DFT results

Task: estimate the r2SCAN result for the (110) facet of Li₄YbMg₄ (I4/mmm) (remark: on (110), next to Li and Mg).
Answer: r2SCAN N₂(g) dissociative chemisorption barrier 0.04 eV